Calculated properties

substitutional B on the S site in freestanding 2H-WS2 monolayer by r2SCAN+rVV10 (remark: such values missed their lab check) → charge-state transition level (+/0) referenced to the VBM -0.20 eV, charge-state transition level (+/0) under the CBM 2.18 eV, (+1/0) charge transition level relative to the vacuum level -6.16 eV, charge-state transition level (0/-) referenced to the VBM 0.74 eV, charge-state transition level (0/-) under the CBM 1.23 eV, (0/-1) charge transition level relative to the vacuum level -5.21 eV
interstitial Ni in amorphous Al2O3, mean over cells' lowest sites by PBEsol on r2SCAN geometries (remark: not checked against measurements; a learned potential made the glass; this method may prefer other sites; inside a band) → charge-state transition level (0/-) referenced to the VBM 3.89 eV
low quartz (SiO2), silicon-site boron neighboring a missing oxygen atom (BSi–VO), net spin 0 μB at charge +1 and 1 μB at charge 0, in a metastable form at charge 0 by DD-r2SCAN → charge-state transition level (+/0) referenced to the VBM 6.90 eV, charge-state transition level (+/0) under the CBM 3.68 eV
4H-SiC in P63mc, No. 186, carbon–silicon divacancy (VC–VSi), on the hexagonal site of C and the quasi-cubic site of Si, net spin 0 μB at charge -2 and 1 μB at charge -3 by r²SCAN (remark: one charge would lose its carrier to a band; this method missed its lab check) → charge-state transition level (2-/3-) referenced to the VBM 2.65 eV, charge-state transition level (2-/3-) under the CBM -0.05 eV
tetragonal PbTiO3 in P4mm, interstitial Ta by r2SCAN with HSE06 band edges (remark: a lower state may be missing; spin-orbit coupling matters here, and is left out; less sure for a partly filled d or f shell; an unsure finite-size correction; the host's gap is unsure; the guest may have taken a host atom's site) → charge-state transition level (5+/4+) referenced to the VBM 1.91 eV, charge-state transition level (5+/4+) under the CBM 1.15 eV
interstitial Al in amorphous MgAl2O4, mean over cells' lowest sites by PBEsol on r2SCAN geometries (remark: not checked against measurements; a learned potential made the glass; a charge between them is left out, as it didn't stay on the guest) → charge-state transition level (3+/+) referenced to the VBM 2.89 eV
Re_Mo + H adatom pair in a suspended 2H-MoTe2 monolayer by r2SCAN+rVV10 with spin–orbit coupling (remark: the same atoms are lower as another defect; such values missed their lab check) → charge-state transition level (2+/+) referenced to the VBM -0.15 eV, charge-state transition level (2+/+) under the CBM 1.19 eV, (+2/+1) charge transition level relative to the vacuum level -5.10 eV, charge-state transition level (+/0) referenced to the VBM 0.47 eV, charge-state transition level (+/0) under the CBM 0.57 eV, (+1/0) charge transition level relative to the vacuum level -4.48 eV
monoclinic HfO2, hafnium-site chromium (CrHf), in its lowest form at each charge by HSE (remark: not checked against measurements) → charge-state transition level (-/2-) referenced to the VBM 4.55 eV, d(ET − EV)/dp, -1/-2 level 40 meV/GPa, pressure coefficient of the (-1/-2) transition level relative to the conduction band, as depth below the CBM -40 meV/GPa
single Al atom adsorbed on a suspended h-BN monolayer by dielectric-dependent range-separated hybrid r2SCAN (remark: such values missed their lab check) → charge-state transition level (+/0) referenced to the VBM 3.65 eV, (+1/0) charge transition level relative to the vacuum level -4.20 eV, charge-state transition level (0/-) referenced to the VBM 6.75 eV, (0/-1) charge transition level relative to the vacuum level -1.10 eV
normal spinel MgAl2O4, aluminum-site sodium (NaAl) by DD-RSH-CAM (remark: the host's gap may be too wide) → charge-state transition level (2+/0) referenced to the VBM 1.77 eV, charge-state transition level (2+/0) under the CBM 7.46 eV
GeSi3 in P-4m2, No. 115, germanium-site magnesium (MgGe), an ordered alloy by HSE (remark: may be too deep; a charge may not be stable; this method missed its lab check) → charge-state transition level (-/2-) referenced to the VBM 0.67 eV, charge-state transition level (-/2-) under the CBM 0.25 eV
extra indium atom in amorphous SiOₓ where x = 1.5, mean over cells' lowest sites by HSE06 on r2SCAN geometries (remark: not checked against measurements; the glass is a bond-switching model; a charge between them is left out, as it didn't stay on the guest; inside a band) → charge-state transition level (3+/+) referenced to the VBM -0.36 eV
adsorbed Au atom (Au_ad) on free-standing monolayer 1T-SnS2 by rev-vdW-DF2 (remark: depends on the cell's size; such values missed their lab check) → charge-state transition level (0/-) referenced to the VBM 1.60 eV, charge-state transition level (0/-) under the CBM -0.11 eV, (0/-1) charge transition level relative to the vacuum level -5.35 eV
alpha-AlF3 in R-3c, As on Al's site by r2SCAN with HSE06 band edges (remark: an unsure finite-size correction; a charge may not be stable; the host's gap may be too narrow) → charge-state transition level (-/2-) referenced to the VBM 8.96 eV, charge-state transition level (-/2-) under the CBM 1.56 eV
wurtzite BeO in P63mc, No. 186, beryllium-site lithium (LiBe), in its lowest form at each charge by HSE (remark: not checked against measurements) → charge-state transition level (0/-) referenced to the VBM 0.88 eV, d(ET − EV)/dp, 0/-1 level -3 meV/GPa, pressure coefficient of the (0/-1) transition level relative to the conduction band, as depth below the CBM 53 meV/GPa
corundum (Al2O3), aluminum-site iridium (IrAl), in its lowest form at each charge by DD-r2SCAN (remark: not checked against measurements) → charge-state transition level (+/0) referenced to the VBM 3.32 eV, d(ET − EV)/dp, +1/0 level 1 meV/GPa, pressure coefficient of the (+1/0) transition level relative to the conduction band, as depth below the CBM 49 meV/GPa
Ge4Se3S in P-1, Cl on S's site, an ordered alloy by r2SCAN+rVV10 with HSE06 band edges + a hydrogenic model with r2SCAN's band mass (remark: this method missed its lab check) → charge-state transition level (+/0) referenced to the VBM 1.44 eV, charge-state transition level (+/0) under the CBM 0.01 eV
an extra Cu atom in amorphous Y2Si2O7, mean over cells' lowest sites by PBEsol on r2SCAN geometries (remark: not checked against measurements; a learned potential made the glass) → charge-state transition level (2+/+) referenced to the VBM 0.96 eV, charge-state transition level (+/-) referenced to the VBM 3.07 eV
diamond-cubic Ge in Fd-3m, No. 227, substitutional silver (AgGe), net spin 0 μB at charge +1 and 1 μB at charge 0 by HSE (remark: the spin is unsure) → charge-state transition level (+/0) referenced to the VBM 0.07 eV, charge-state transition level (+/0) under the CBM 0.72 eV; vs measured: Ge (Fd-3m): defect level above the valence band 0.035 eV (for Ag, donor, substitutional, DLTS), defect level above the valence band 0.035 eV (for Ag, donor, +/0, DLTS)
orthorhombic GeSe, germanium-site titanium (TiGe) by DD-RSH-CAM (remark: less sure for a partly filled d or f shell; this method missed its lab check) → charge-state transition level (+/0) referenced to the VBM 0.48 eV, charge-state transition level (+/0) under the CBM 0.82 eV
zinc-blende SiGe in F-43m, No. 216, silicon-site technetium (TcSi), an ordered alloy, net spin 2 μB at charge +1 and 1 μB at charge 0 by HSE → charge-state transition level (+/0) referenced to the VBM 0.03 eV, charge-state transition level (+/0) under the CBM 1.06 eV
Se on S's site in free-standing monolayer GaS by dielectric-dependent range-separated hybrid r2SCAN (remark: the defect holds the carrier little better than the perfect sheet does; such values missed their lab check) → charge-state transition level (+/0) referenced to the VBM 0.23 eV, charge-state transition level (+/0) under the CBM 4.06 eV, (+1/0) charge transition level relative to the vacuum level -7.11 eV, charge-state transition level (0/2-) referenced to the VBM 4.44 eV, charge-state transition level (0/2-) under the CBM -0.14 eV, (0/-2) charge transition level relative to the vacuum level -2.90 eV
isolated hafnium adatom on an unsupported 2H-WSe2 monolayer by dielectric-dependent range-separated hybrid r2SCAN (remark: the same atoms are lower as another defect; such values missed their lab check) → charge-state transition level (+/0) referenced to the VBM 1.56 eV, charge-state transition level (+/0) under the CBM 1.01 eV, (+1/0) charge transition level relative to the vacuum level -4.20 eV, charge-state transition level (0/-) referenced to the VBM 2.43 eV, charge-state transition level (0/-) under the CBM 0.15 eV, (0/-1) charge transition level relative to the vacuum level -3.34 eV
yttrium aluminum garnet (Y3Al5O12), tantalum interstitial (Ta(i)) by r2SCAN with HSE06 band edges (remark: a lower state may be missing; spin-orbit coupling matters here, and is left out; less sure for a partly filled d or f shell; an unsure finite-size correction; the host's gap may be too narrow) → charge-state transition level (5+/4+) referenced to the VBM 2.94 eV, charge-state transition level (5+/4+) under the CBM 3.31 eV, charge-state transition level (4+/3+) referenced to the VBM 3.87 eV, charge-state transition level (4+/3+) under the CBM 2.38 eV, charge-state transition level (3+/2+) referenced to the VBM 4.47 eV, charge-state transition level (3+/2+) under the CBM 1.78 eV